Calculated properties

formula, space group, theory, remark, result
Al₅As₃Bi₂, "R3m, No. 160", r2SCAN, -, frequency of the lowest Γ-point optical mode (negative values denote imaginary frequencies) 31.50 cm⁻¹
BaMn₂Sn₂, "I4/mmm, No. 139", PBEsol+DMFT, -, largest long-lived d-shell local moment in the paramagnetic state 3.762 μ_B; largest unscreened (instantaneous) d-shell local moment 3.852 μ_B
BrH₂Lu, "R3̄m, No. 166", MACE-MPA-0+D3(BJ) (machine-learned potential), without LO-TO splitting, highest phonon wavenumber at q = 0 (without LO–TO splitting) 1296 cm⁻¹
PbSe₄Sn₃, "Cmmm, No. 65", PBEsol, -, maximum phonon frequency at Γ (simulation cell) 147.5 cm⁻¹
Ag₂Au₃Zn, "P4/mmm, No. 123", PET-OMat-S (machine-learned potential), -, enthalpy of formation -0.13 eV per atom
In₂SSc₂, "R3̄m, No. 166", PBEsol, without LO-TO splitting, highest phonon wavenumber at q = 0 (without LO–TO splitting) 373 cm⁻¹
MgPZn, "C2/m, No. 12", PBEsol, -, mean atomic volume 18.1 Å³ per atom
ScTiIr, P-62m, HSE06, -, mean atomic volume 18.1 Å³ per atom
NV₂, "Pnnm, No. 58", r2SCAN, -, "near-Fermi-level density of states (DOS, window half-width ≈ 0.2 eV) 0.597 states/eV per atom"
Ni₂Sc₂Si, "Immm, No. 71", r2SCAN+rVV10, -, mean atomic volume 15.1 Å³ per atom
Ag₂LaPd, "R3m, No. 160", PBEsol, -, "near-Fermi-level density of states (DOS, window half-width ≈ 0.2 eV) 0.531 states/eV per atom; average v_F 4.885 10⁵ m/s"
N₆Nb₂WZr₃, "P3m1, No. 156", r2SCAN+SOC, -, mean atomic volume 11.2 Å³ per atom